RPBE//rev-vdW-DF2 gives Zr(CH3CH(CH2)CH3)F3 adsorbed on Al-terminated D023-ZrAl3(110) (remark: the same calculation in rev-vdW-DF2 missed its lab check) a formation energy referenced to solid Zr and gas-phase CH4, HF and H2 of -2.52 eV.
optB88-vdW//rev-vdW-DF2 predicts that the reaction MoCp2Cl2* → MoCp2Cl* + Cl* on Mo(110) precovered with 11.4 H per nm² (1.75 nm² cell) (remark: the same calculation in rev-vdW-DF2 missed its lab check on clean surfaces' barriers; any barrier to entering the layer is left out) has an Ea,app (from the gas-phase reactant) of -2.36 eV.
harmonic transition-state theory on optB88-vdW//rev-vdW-DF2 predicts that Si3H8* → SiH3SiH2* + SiH3* on silicon-terminated tetragonal MoSi2(112) with 5.6 preadsorbed I/nm² (1.24 nm² cell) (remark: the same calculation in rev-vdW-DF2 missed its lab check on clean surfaces' barriers; the barrier may be far too high, as the path may not begin at the reactant's lowest pose; the surface itself rearranges; the layer rearranges into a higher form than its reference, and a lower one may exist; the search may have missed a lower arrangement of the layer; only an estimate, as no saddle converged) has a decadic logarithm of the reactive sticking coefficient at 300 °C in the absence of blocking by the layer of -24.4.
rev-vdW-DF2 predicts that Al(CH3)2ClF(ads) → Al(CH3)2Cl(ads) + F(ads) on RuAl(110) with mixed Al/Ru termination (remark: this method missed its lab check; an adsorbate has partly split; only an estimate, as no saddle converged) has a forward barrier Ea,fwd, referenced to the adsorbed reactant of 0.81 eV.
r2SCAN+rVV10//rev-vdW-DF2 gives the reaction Rh(MeCp)(chd)* → Rh(chd)* + (MeCp)* on Rh(211) precovered with 7.9 O per nm² (1.78 nm² cell, chd: 1,3-cyclohexadiene) (remark: the same calculation in rev-vdW-DF2 missed its lab check on clean surfaces' barriers; the layer rearranges into a higher form than its reference, and a lower one may exist; the slab's lower magnetic state isn't used) an Ea,app (from the gas-phase reactant) of -1.42 eV.
HSE06 on r2SCAN geometries gives an O atom (bonded to 1 In and 2 Ga at 1.87 to 2.02 Å) in amorphous In-Ga-Zn oxide (In:Ga:Zn = 1:4:1) (defect-free, quenched sample 6) (remark: such values missed their lab check; a learned potential made the glass) a ¹⁷O QCC (C_Q) of 6.45 MHz.
r2SCAN ΔSCF on r2SCAN+rVV10 geometries gives an O atom (in C8H20N2OTa; bonded to H and Ta, and to Ga of the surface) of the adsorbed product of the step O-Ta(NtBu)(NEt2)2* + H2O → O-Ta(NtBu)(NEt2)(OH)* + HNEt2 (earlier: Ta(NtBu)(NEt2)3 binds at O-H and loses NEt2 as HNEt2) on amorphous InGaZnO4 with 6.9 OH per nm² (coverage 0.86 per nm²) (remark: its lab check passed, but had no case like this; one small patch, and a learned potential made the glass; the surface is metastable, as it has a lower form; the product may have lower forms) an O 1s BE (vs. E_vac of the adsorbate-free surface, one-point calibration to experiment) of 536.89 eV, an oxygen 1s core-electron binding energy shift (ΔCEBE) from the same level in the substrate of 2.34 eV, an O 1s CLS in the initial-state approximation, relative to the substrate peak of 0.94 eV and an O 1s XPS shift due to final-state effects, measured from the substrate's own peak of 1.40 eV.
DFT-HSE06 gives a magnesium–oxygen defect pair (Mg_C–O_C) in cubic C (space group Fd-3m) (charge +1, spin 3/2, about Cs symmetry, nucleus: C with 4 C at 1.52 to 1.55 Å, 5.38 Å from the atom with the most spin, mean of 2 alike) (remark: the ground state is unsure) a ¹³C Fermi contact term a of 9.39 MHz, an anisotropic ¹³C HFC A_aniso (A∥ = A_iso + 2A_aniso) of 1.77 MHz, a Voronoi spin population of the atom of 0.038 electrons, a l = 0 projected spin population in the atom's PAW sphere of 0.005 electrons and a p-projected spin magnetization within the atom's PAW sphere of 0.025 electrons.
DFT-r2SCAN predicts that Sr/Ta co-substituted Pca2₁ ZrO2 (Sr on 6.25% of cation sites, Ta on 12.5% of cation sites) (stress-free, one quasi-random Zr26Ta4Sr2O64 cell, uniform polarization reversal with oxygen crossing the cation planes, through Pbcm) (remark: the same calculation in r2SCAN+rVV10 missed its lab check; real films switch at far lower fields) has a forward intrinsic coercive field (maximum-slope estimate from the switching path) of 13.4 MV/cm and an intrinsic coercive field for backward switching, from the steepest slope of the energy path of 14.6 MV/cm.
DFT (LDA) gives layered hexagonal AlN (layers constrained to be planar) co-doped with 8.33% Ti on the cation sublattice and 8.33% C on the anion sublattice (stress-free, one quasi-random Al44Ti4C4N44 cell) (remark: the same calculation in HSE06 missed its lab check) a calculated E_gap (counting any defect levels) of 1.6 eV.
DD-PBE0 on HSE06 geometries predicts that a boron–gallium defect pair (B_Al–Ga_Al) in w-AlN (charge +1, spin 1/2, about C1 symmetry) has a N↑ − N↓ summed over all Al atoms of 0.01 electrons, a N↑ − N↓ summed over all B atoms of 0.00 electrons, a N↑ − N↓ summed over all Ga atoms of 0.00 electrons and a N↑ − N↓ summed over all N atoms of 0.99 electrons.
HSE06 ΔSCF on r2SCAN geometries gives a Zn atom (neighbours O at 1.92, 1.96 and 2.31 Å; H at 1.62 Å; nearest metal Zn at 2.92 Å; 1.62 Å from the defect) at an O vacancy holding one H (charge -1; as H on metal; the missing O was bonded to 4 Zn; nearest metals Zn at 1.8 Å, Zn at 1.8 Å, Zn at 2.0 Å, Zn at 2.2 Å and Ga at 3.1 Å) in amorphous Ga-Zn mixed oxide with a molar Ga-to-Zn ratio of 1:2 (remark: not checked against measurements; a learned potential made the glass; it may ionize in a larger cell; metals trap two of the electrons, and in HSE06 such forms are almost never as stable as charge +1; without the cell's charged background, about 0.2 eV higher per unit of positive charge) a Zn 2p chemical shift in binding energy, referenced to the average of all Zn sites in the defect-free film of 0.15 eV.
DFT-HSE06 predicts that a silicon vacancy (V_Si) near the interface of SiO2 with (110)-oriented Si0.75Ge0.25 coherently strained to silicon (4.7 Å into the Si0.75Ge0.25 from interface 1, at a site bonded to 1 Ge + 3 Si) (remark: one site in one model; this method missed its lab check) has an isotropic 29Si hyperfine parameter at the most spin-polarized atom in charge state -1 of -445.6 MHz.
optB88-vdW//rev-vdW-DF2 predicts that the reaction Si2H6* + Cl* → SiH3SiH2* + HCl* on Ru/Si-terminated CsCl-type RuSi(110) precovered with 7.2 Cl per nm² (0.97 nm² cell) (remark: the same calculation in rev-vdW-DF2 missed its lab check on clean surfaces' barriers; the surface itself rearranges; the layer rearranges into a higher form than its reference, and a lower one may exist; the barrier may be far too high, as the path may not begin at the reactant's lowest pose) has an activation barrier from reactants adsorbed at infinite separation of 1.41 eV.
ωB97X-D3(BJ) predicts that the transition state of the gas-phase oxidative addition Cu(hfac) + H2O → CuH(hfac)(OH) (singlet path; hfac: hexafluoroacetylacetonate) has an interatomic distance R(O-H) of the cleaving bond of 1.75 Å, a Mayer bond index of the breaking O···H bond of 0.20, a forming Cu–O bond length of 1.77 Å, a MBO of the forming Cu–O bond of 0.94, a forming Cu–H bond length of 1.42 Å and a MBO of the forming Cu–H bond of 0.72.
r2SCAN+rVV10//rev-vdW-DF2 gives surface decomposition of PH3* to PH2* + H* on the Si termination of Mo5Si3(110) (remark: the same calculation in rev-vdW-DF2 missed its lab check) a forward barrier Ea,fwd, referenced to the adsorbed reactant of 0.04 eV and an Ea,app (from the gas-phase reactant) of -1.52 eV.
optB88-vdW//rev-vdW-DF2 gives the splitting of adsorbed CH3CH into adsorbed CH2CH and one hydrogen adatom on the silicon-terminated (210) face of HfSi (axis lengths b < c < a) (remark: not checked against measurements) a surface reaction energy ΔE, each adsorbate in its own cell of 0.40 eV.
DFT-PBEsol predicts that Zn randomly substituted for Si in orthorhombic NiSi (space group Pnma) (6.2 per 100 lattice sites, or 12% of the Si sites) (remark: a cell changed shape, which a film might not allow) has a typical Zn–Zn nearest-neighbor distance of 3.13 Å, a typical shortest Zn–Si distance for each Zn atom of 2.61 Å, a typical shortest Zn–Ni distance for each Zn atom of 2.38 Å, a typical Si–Si nearest-neighbor distance of 2.61 Å, a typical shortest Si–Ni distance for each Si atom of 2.26 Å and a typical Ni–Ni nearest-neighbor distance of 2.62 Å.
r2SCAN-D4//ωB97X-D3(BJ) predicts that the gas-phase abstraction Cu(iPr-amd) + NH2 → Cu(CH3CH(CH3)NC(CH2)NCH(CH3)CH3) + NH3 (iPr-amd: N,N'-diisopropylacetamidinate) (remark: the same calculation in ωB97M-V missed its lab check on activation energies; the saddle lies below the separated products) has a doublet TS enthalpy relative to isolated reactants (T = 298 K) of -54.6 kJ/mol.
HSE06 on r2SCAN geometries predicts that an O atom (bonded to 3 In and 1 Zn; 2.71 Å from the defect) at an O vacancy with one H 2.3 Å away (charge -1; as H on metal; the missing O was bonded to 1 In, 1 Ga and 1 Zn; the metals nearest to the vacant site are Ga at 1.6 Å, In at 1.8 Å, Zn at 2.6 Å, Zn at 2.9 Å and Ga at 3.4 Å) in amorphous In-Ga-Zn oxide (In:Ga:Zn = 2:1:1) (remark: such values missed their lab check; a learned potential made the glass; metals trap two of the electrons, and in HSE06 such forms are almost never as stable as charge +1) has a ¹⁷O QCC (C_Q) of 1.18 MHz.
HSE06 on r2SCAN geometries predicts that a Ga atom (neighbours O at 1.86, 1.96, 1.97, 1.97 and 2.01 Å; nearest metal Ga at 3.04 Å; 4.2 Å from the defect) at an O vacancy holding one H (charge 0; as H on metal; the missing O was bonded to 4 Ga; nearest metals Ga at 1.7 Å, Ga at 2.2 Å, Ga at 2.2 Å, Ga at 2.3 Å and Ga at 3.4 Å) in amorphous Ga2O3 (a-Ga2O3) (remark: not checked against measurements; a learned potential made the glass; this method's Ga and In couplings were 30 to 70% too small in two measured radicals; the isotropic part lacks core polarization; this form is never the stable one in HSE06) has an isotropic hyperfine coupling a_iso of gallium-69 of 81.0 MHz, a ⁶⁹Ga hyperfine tensor eigenvalue closest to zero of 78.0 MHz, a principal ⁶⁹Ga HFCC (middle in magnitude) of 79.0 MHz and a largest-magnitude principal value of the ⁶⁹Ga hyperfine tensor of 86.0 MHz.
DFT-HSE06 predicts that a lanthanum–strontium defect pair (La_Zr–Sr_Hf) in HfZrO4 (space group Pc) (polar orthorhombic phase, Hf and Zr in alternate (001) planes, charge 0, spin 1/2, about C1 symmetry, nucleus: O with 2 Zr at 2.14 to 2.20 Å, 1 Hf at 2.23 Å and 1 O at 2.26 Å, with the most spin) (remark: the defect's images may have set the spin's place) has an isotropic part of the ¹⁷O hyperfine tensor of -58.9 MHz, an anisotropic ¹⁷O hyperfine coupling constant b (A∥ = a + 2b) of -84.3 MHz, a ¹⁷O quadrupole coupling constant of -7.66 MHz, an EFG asymmetry parameter η of 0.12, a Voronoi spin population of the atom of 0.527 electrons and a l = 0 projected spin population in the atom's PAW sphere of 0.011 electrons.
DFT-r2SCAN gives an O atom (bonded to 2 In and 2 Ga; 3.01 Å from the defect) at an O vacancy (charge +2; the missing O was bonded to 2 In and 1 Ga; nearest metals In at 1.9 Å, In at 2.3 Å, Ga at 2.6 Å, Ga at 3.1 Å and In at 3.2 Å) in amorphous In-Ga mixed oxide with a molar In-to-Ga ratio of 1:1 (remark: such values missed their lab check; a learned potential made the glass; the sign means little, as η is near 1) a ¹⁷O QCC (C_Q) of 2.79 MHz and an EFG asymmetry parameter η of 0.90.
rev-vdW-DF2//r2SCAN+rVV10 gives the reaction H(g) → H(surface) on gold (100) surface, bare before adsorption, with 11.9 × 10¹⁴ H atoms/cm² adsorbed (1.34 nm² cell) (remark: r2SCAN+rVV10 missed its lab check) a mean reaction energy between zero coverage and this coverage of -2.28 eV.